Computed values

reaction Zr(MeCp)2* + H* → Zr(MeCp)* + MeCpH* on Al-terminated D023-ZrAl3(110), MeCpH: 1-methylcyclopentadiene by RPBE//rev-vdW-DF2 (remark: the saddle is only one stage's, and another may be higher; DFT didn't follow the whole path; an earlier saddle may be higher) -> E_a relative to separately adsorbed reactants 0.80 eV
reaction TiBr4* + Al* → TiBr3* + AlBr* on Al-terminated γ-TiAl(110) precovered with 17.5 Al per nm², simulation cell of 1.37 nm² in the surface plane by RPBE//rev-vdW-DF2 -> E_a relative to separately adsorbed reactants 0.27 eV, difference in gas-referenced transition-state energy between the covered and clean surfaces (covered − clean) 0.80 eV
Si3H8* + Cl* → SiH3SiH2SiH2* + HCl* on CoSi2(111) (Si termination, precovered with 9.0 Cl per nm²), simulation cell of 1.12 nm² in the surface plane by r2SCAN+rVV10//rev-vdW-DF2 (remark: the same calculation in rev-vdW-DF2 missed its lab check on clean surfaces' barriers; the surface itself rearranges; the layer rearranges into a higher form than its reference, and a lower one may exist; the barrier may be too high, as the path starts above the reactants' lowest state; may include a further rebuilding of the surface; a lower path may have been missed; only an estimate, as no saddle converged) -> E_a relative to separately adsorbed reactants 2.78 eV, E_a,rev (from separately adsorbed products) 2.31 eV
the reaction NH3* + O* → NH2* + OH* on Pt(111) by rev-vdW-DF2 (remark: this method missed its lab check; the saddle is mainly another motion than the bond's breaking) -> E_a relative to separately adsorbed reactants 1.88 eV
reaction Ru(acac)2(CO)2* + O* → Ru(acac)2(CO)* + CO2* on Ru(10-15), acac: acetylacetonate by RPBE//rev-vdW-DF2 (remark: a lower path, on which other bonds change too, may exist; the barrier may be far too high, as the path may not begin at the reactant's lowest pose; only an estimate, as no saddle converged) -> E_a relative to separately adsorbed reactants 2.26 eV
elementary step W(CH3)6* + H* → W(CH3)5* + CH4* on W(110) by RPBE//rev-vdW-DF2 (remark: the path may rise further; a lower path, on which other bonds change too, may exist; only an estimate, as no saddle converged; further bonds break past the saddle) -> E_a relative to separately adsorbed reactants 0.39 eV
the reaction TiCpCl3* + H* → TiCpCl2* + HCl* on Al-terminated Al3Ti(110) precovered with 17.1 H per nm², 1.4 nm² cell by r2SCAN+rVV10//rev-vdW-DF2 (remark: the same calculation in rev-vdW-DF2 missed its lab check on clean surfaces' barriers; the layer rearranges into a higher form than its reference, and a lower one may exist; the search may have missed a lower arrangement of the layer) -> E_a relative to separately adsorbed reactants 2.71 eV
reaction Ru(acac)3* + H* → Ru(acac)2* + Hacac* on Al/Ru-terminated RuAl(110), Hacac: acetylacetone (enol), acac: acetylacetonate by optB88-vdW//rev-vdW-DF2 (remark: the same calculation in rev-vdW-DF2 missed its lab check; the path may rise further; the barrier may be far too high, as the path may not begin at the reactant's lowest pose; only an estimate, as no saddle converged) -> E_a relative to separately adsorbed reactants 2.26 eV
the reaction Al(C2H5)* + H* → Al* + C2H6* on Al-terminated NiAl(100) by RPBE//rev-vdW-DF2 -> E_a relative to separately adsorbed reactants 1.88 eV
Ta(CH3O)3(NH)* + H* → Ta(CH3O)2(NH)* + CH3OH* on the N-terminated ε-TaN(10-11) surface by optB88-vdW//rev-vdW-DF2 (remark: the same calculation in rev-vdW-DF2 missed its lab check; a lower path, on which other bonds change too, may exist; only an estimate, as no saddle converged) -> E_a relative to separately adsorbed reactants 2.25 eV
AlCl2* + CuI* -> AlCl2I* + Cu* on Al/Cu-terminated θ CuAl2 (101) by r2SCAN+rVV10//rev-vdW-DF2 (remark: the same calculation in rev-vdW-DF2 missed its lab check; the saddle is only one stage's, and another may be higher; DFT didn't follow the whole path) -> E_a relative to separately adsorbed reactants 0.35 eV
the reaction TiCl4* + SiI3* → TiCl3* + SiClI3* on Si-terminated C49-TiSi2(021) (axes a < c < b) by optB88-vdW//rev-vdW-DF2 (remark: the same calculation in rev-vdW-DF2 missed its lab check; the surface itself rearranges; an adsorbate has partly split; close to its periodic image, so may depend on the cell's size; DFT didn't follow the whole path) -> E_a relative to separately adsorbed reactants 0.39 eV
reaction Ir(EtCp)(cod)* + O* → Ir(cyclo[CH2CH2CHCHCH2CHCHCH])(EtCp)* + OH* on Ir(100), cod: 1,5-cyclooctadiene by optB88-vdW//rev-vdW-DF2 (remark: the same calculation in rev-vdW-DF2 missed its lab check) -> E_a relative to separately adsorbed reactants 1.09 eV
conversion of adsorbed TiCl4 and adsorbed SiCl3 into adsorbed TiCl3 and adsorbed SiCl4 on Si/Ti-terminated Ti5Si3(0001) by rev-vdW-DF2 (remark: this method missed its lab check; the program warned about an electronic state; a much lower path may exist; only an estimate, as no saddle converged; further bonds break past the saddle) -> E_a relative to separately adsorbed reactants 1.80 eV
Langmuir–Hinshelwood reaction between HfI4* and H* giving HfI3* and HI* on Si-terminated HfSi(210) (axis convention b < c < a) by RPBE//rev-vdW-DF2 -> E_a relative to separately adsorbed reactants 1.88 eV
reaction MoBr4* + SiH3* → MoBr3* + SiH3Br* on Mo/Si-terminated tetragonal MoSi2(110) by r2SCAN+rVV10//rev-vdW-DF2 (remark: the same calculation in rev-vdW-DF2 missed its lab check; the top lies below the separated reactants or products) -> E_a relative to separately adsorbed reactants 0.61 eV
conversion of surface-bound cyclo[CCHCH(O)CHCH] to cyclo[CCCHCH(O)CH] by O adatoms, with OH* as co-product, on Rh(100) by r2SCAN+rVV10//rev-vdW-DF2 (remark: the same calculation in rev-vdW-DF2 missed its lab check) -> E_a relative to separately adsorbed reactants 1.27 eV
*MoO(NH2)Cl3 + *H → *MoO(NH2)Cl2 + *HCl over Mo/N-terminated β-phase Mo2N(001) by r2SCAN+rVV10//rev-vdW-DF2 (remark: the same calculation in rev-vdW-DF2 missed its lab check; a much lower path may exist; the path's real top is probably higher; only an estimate, as no saddle converged) -> E_a relative to separately adsorbed reactants 4.50 eV
reaction Al(CH3CH(CH2)CH3)3Cl* + Cu* → Al(CH3CH(CH2)CH3)2Cl* + Cu(CH3CH(CH2)CH3)* on Al/Cu-terminated η2-CuAl(001) (axes b < c < a) by rev-vdW-DF2 (remark: this method missed its lab check; only an estimate, as no saddle converged) -> E_a relative to separately adsorbed reactants 0.64 eV
surface step ZrBr4* + H* → ZrBr3* + HBr* on ZrSi2(021) (Si termination, cell setting c < a < b) by optB88-vdW//rev-vdW-DF2 (remark: the same calculation in rev-vdW-DF2 missed its lab check; the path's real top is probably higher; only an estimate, as no saddle converged) -> E_a relative to separately adsorbed reactants 2.08 eV